Computed values

DFT (r2SCAN) predicts that an In atom (neighbours O at 2.08, 2.12, 2.15 and 2.15 Å; H at 1.85 Å; nearest metal Zn at 3.13 Å; 1.85 Å from the defect) at an O vacancy holding two H (charge 0; as two H on metals; the missing O was bonded to 2 In and 2 Zn; nearest metals Zn at 2.1 Å, In at 2.3 Å, In at 2.5 Å, In at 3.0 Å and Zn at 3.3 Å) in amorphous In-Zn oxide (In:Zn = 2:1) (remark: such values missed their lab check, which had only other elements; a learned potential made the glass; includes a lasting rearrangement of the glass) has a ¹¹⁵In quadrupole coupling C_Q (eQV_zz/h) of 242 MHz and an electric-field-gradient (EFG) asymmetry η of 0.33. DFT (r2SCAN) predicts that an In atom (bonded to 5 O; to 6 O without the defect; 2.34 Å from the defect) at interstitial H (charge -1; as a hydroxyl; nearest metals In at 2.3 Å, In at 2.6 Å, In at 2.7 Å, In at 2.9 Å and In at 3.0 Å) in non-crystalline In2O3 (remark: such values missed their lab check, which had only other elements; a learned potential made the glass; metals trap two of the electrons, and in HSE06 such forms are almost never as stable as charge +1; includes a lasting rearrangement of the glass; the sign means little, as η is near 1) has a ¹¹⁵In quadrupole coupling C_Q (eQV_zz/h) of 157 MHz and an electric-field-gradient (EFG) asymmetry η of 0.90. HSE06 on r²SCAN geometries predicts that an In atom (bonded to 5 O; 2.69 Å from the defect) at interstitial H (charge -1; as a hydroxyl; nearest metals Ga at 2.6 Å, In at 2.7 Å, In at 2.8 Å, In at 3.0 Å and In at 3.4 Å) in non-crystalline In–Ga–Zn oxide with [In]:[Ga]:[Zn] = 3:2:1 (remark: such values missed their lab check, which had only other elements; a learned potential made the glass; it may ionize in a larger cell; metals trap two of the electrons, and in HSE06 such forms are almost never as stable as charge +1) has a ¹¹⁵In quadrupole coupling C_Q (eQV_zz/h) of -332 MHz. LAK on r²SCAN geometries predicts that an In atom (bonded to 5 O; 3.64 Å from the defect) at an O vacancy holding one H (charge +1; as H on metal; the missing O was bonded to 3 In and 1 Zn; nearest metals In at 2.0 Å, In at 2.3 Å, Zn at 2.6 Å, In at 2.7 Å and In at 3.6 Å) in a-InZnO (In:Zn = 1:3) (remark: such values missed their lab check, which had only other elements; a learned potential made the glass) has a ¹¹⁵In quadrupole coupling C_Q (eQV_zz/h) of 308 MHz. LAK on r²SCAN geometries gives an In atom (bonded to 5 O; to 6 O without the defect; 3.01 Å from the defect) at interstitial H (charge -1; as H on metal; nearest metals In at 1.7 Å, In at 2.0 Å, In at 3.0 Å, In at 3.3 Å and In at 3.4 Å) in a-InGaO (In:Ga = 3:1) (remark: such values missed their lab check, which had only other elements; a learned potential made the glass; usually not the lowest form at this charge) a ¹¹⁵In quadrupole coupling C_Q (eQV_zz/h) of -212 MHz. LAK on r²SCAN geometries gives an In atom (bonded to 6 O at 2.13 to 2.29 Å) in a-InZnO (In:Zn = 1:5) (defect-free, quenched sample 5) (remark: such values missed their lab check, which had only other elements; a learned potential made the glass) a ¹¹⁵In quadrupole coupling C_Q (eQV_zz/h) of 163 MHz. LAK on r²SCAN geometries predicts that an In atom (neighbours O at 2.05, 2.09, 2.11, 2.16 and 2.24 Å; nearest metal In at 3.13 Å; 3.68 Å from the defect) at an O vacancy (charge +2; the missing O was bonded to 3 In and 1 Ga; nearest metals Ga at 2.0 Å, In at 2.3 Å, In at 2.4 Å, In at 2.9 Å and In at 3.5 Å) in non-crystalline In–Ga–Zn oxide with [In]:[Ga]:[Zn] = 10:1:1 (remark: such values missed their lab check, which had only other elements; a learned potential made the glass; includes a lasting rearrangement of the glass) has a ¹¹⁵In quadrupole coupling C_Q (eQV_zz/h) of 269 MHz and an electric-field-gradient (EFG) asymmetry η of 0.64. LAK on r²SCAN geometries gives an In atom (bonded to 6 O; 3.48 Å from the defect) at interstitial H (charge -1; as a hydroxyl; nearest metals Ga at 2.6 Å, Ga at 2.6 Å, Ga at 2.8 Å, Ga at 3.4 Å and Zn at 3.4 Å) in non-crystalline In–Ga–Zn oxide with [In]:[Ga]:[Zn] = 2:3:1 (remark: such values missed their lab check, which had only other elements; a learned potential made the glass; it may ionize in a larger cell; metals trap two of the electrons, and in HSE06 such forms are almost never as stable as charge +1) a ¹¹⁵In quadrupole coupling C_Q (eQV_zz/h) of 205 MHz. HSE06 on r²SCAN geometries predicts that an In atom (bonded to 5 O; 3.60 Å from the defect) at an O vacancy (charge 0; the missing O was bonded to 3 In; nearest metals In at 1.5 Å, In at 2.2 Å, In at 2.6 Å, In at 3.5 Å and Zn at 3.5 Å) in non-crystalline In–Ga–Zn oxide with [In]:[Ga]:[Zn] = 5:1:6 (remark: such values missed their lab check, which had only other elements; a learned potential made the glass; includes a lasting rearrangement of the glass) has a ¹¹⁵In quadrupole coupling C_Q (eQV_zz/h) of -368 MHz. LAK on r²SCAN geometries gives an In atom (bonded to 5 O at 2.06 to 2.17 Å) in a-InGaO (In:Ga = 2:1) (defect-free, quenched sample 6) (remark: such values missed their lab check, which had only other elements; a learned potential made the glass) a ¹¹⁵In quadrupole coupling C_Q (eQV_zz/h) of -265 MHz. LAK on r²SCAN geometries gives an In atom (bonded to 6 O; 2.53 Å from the defect) at interstitial H (charge +1; as a hydroxyl; nearest metals Zn at 2.3 Å, Zn at 2.3 Å, In at 2.5 Å, In at 2.6 Å and In at 2.7 Å) in a-InZnO (In:Zn = 5:1) (remark: such values missed their lab check, which had only other elements; a learned potential made the glass) a ¹¹⁵In quadrupole coupling C_Q (eQV_zz/h) of -275 MHz. DFT (r2SCAN) predicts that an In atom (bonded to 6 O; 3.80 Å from the defect) at interstitial H (charge -1; as H on metal; nearest metals Zn at 1.6 Å, In at 2.3 Å, In at 2.6 Å, Zn at 3.7 Å and Ga at 3.7 Å) in non-crystalline In–Ga–Zn oxide with [In]:[Ga]:[Zn] = 3:1:1 (remark: such values missed their lab check, which had only other elements; a learned potential made the glass; usually not the lowest form at this charge; includes a lasting rearrangement of the glass) has a ¹¹⁵In quadrupole coupling C_Q (eQV_zz/h) of -174 MHz and an electric-field-gradient (EFG) asymmetry η of 0.56. LAK on r²SCAN geometries gives an In atom (bonded to 5 O at 2.12 to 2.34 Å) in a-InZnO (In:Zn = 1:2) (defect-free, quenched sample 7) (remark: such values missed their lab check, which had only other elements; a learned potential made the glass) a ¹¹⁵In quadrupole coupling C_Q (eQV_zz/h) of 238 MHz. HSE06 on r²SCAN geometries predicts that an In atom (bonded to 6 O; to 5 O without the defect; 2.61 Å from the defect) at interstitial H (charge -1; as a hydroxyl; nearest metals Ga at 2.6 Å, In at 2.6 Å, In at 2.6 Å, Ga at 3.1 Å and In at 3.2 Å) in a-InGaO (In:Ga = 1:1) (remark: such values missed their lab check, which had only other elements; a learned potential made the glass; it may ionize in a larger cell; metals trap two of the electrons, and in HSE06 such forms are almost never as stable as charge +1; includes a lasting rearrangement of the glass) has a ¹¹⁵In quadrupole coupling C_Q (eQV_zz/h) of 197 MHz. HSE06 on r²SCAN geometries predicts that an In atom (bonded to 6 O; 3.42 Å from the defect) (the higher in coupling of 2 such) at interstitial H (charge -1; as H on metal; nearest metals Ga at 1.6 Å, Ga at 2.9 Å, In at 3.4 Å, In at 3.4 Å and Ga at 3.5 Å) in a-InGaO (In:Ga = 1:5) (remark: such values missed their lab check, which had only other elements; a learned potential made the glass; usually not the lowest form at this charge; the sign means little, as η is near 1) has a ¹¹⁵In quadrupole coupling C_Q (eQV_zz/h) of -166 MHz. LAK on r²SCAN geometries gives an In atom (bonded to 6 O; 2.79 Å from the defect) at interstitial H (charge +1; as a hydroxyl; nearest metals In at 2.6 Å, In at 2.7 Å, Ga at 2.7 Å, In at 2.8 Å and In at 3.0 Å) in non-crystalline In–Ga–Zn oxide with [In]:[Ga]:[Zn] = 2:1:2 (remark: such values missed their lab check, which had only other elements; a learned potential made the glass) a ¹¹⁵In quadrupole coupling C_Q (eQV_zz/h) of -286 MHz. LAK on r²SCAN geometries gives an In atom (bonded to 6 O at 2.03 to 2.39 Å) in non-crystalline In–Ga–Zn oxide with [In]:[Ga]:[Zn] = 4:1:1 (defect-free, quenched sample 6) (remark: such values missed their lab check, which had only other elements; a learned potential made the glass) a ¹¹⁵In quadrupole coupling C_Q (eQV_zz/h) of -360 MHz. HSE06 on r²SCAN geometries predicts that an In atom (bonded to 6 O; to 5 O without the defect; 3.70 Å from the defect) at an O vacancy holding one H (charge -1; as H on metal; the missing O was bonded to 3 Ga; nearest metals Ga at 1.6 Å, Ga at 2.1 Å, Ga at 2.9 Å, In at 3.1 Å and In at 3.4 Å) in a-InGaO (In:Ga = 1:2) (remark: such values missed their lab check, which had only other elements; a learned potential made the glass; metals trap two of the electrons, and in HSE06 such forms are almost never as stable as charge +1; includes a lasting rearrangement of the glass) has a ¹¹⁵In quadrupole coupling C_Q (eQV_zz/h) of -269 MHz. DFT (r2SCAN) gives an In atom (with a share of the trapped electrons; neighbours O at 2.16, 2.26, 2.33, 2.40 and 2.42 Å; nearest metal Zn at 2.77 Å; 3.04 Å from the defect) at interstitial H (charge -1; as a hydroxyl; nearest metals Zn at 2.2 Å, In at 2.4 Å, In at 2.6 Å, Zn at 2.7 Å and Zn at 2.8 Å) in amorphous In-Ga-Zn oxide (In:Ga:Zn = 2:1:3) (remark: such values missed their lab check, which had only other elements; a learned potential made the glass; it may ionize in a larger cell; metals trap two of the electrons, and in HSE06 such forms are almost never as stable as charge +1) a ¹¹⁵In quadrupole coupling C_Q (eQV_zz/h) of -260 MHz and an electric-field-gradient (EFG) asymmetry η of 0.32. r²SCAN with semicore states gives an In atom (bonded to 6 O at 2.11 to 2.34 Å) in a-InZnO (In:Zn = 1:1) (defect-free, quenched sample 5) (remark: such values missed their lab check, which had only other elements; a learned potential made the glass) a ¹¹⁵In quadrupole coupling C_Q (eQV_zz/h) of -95 MHz.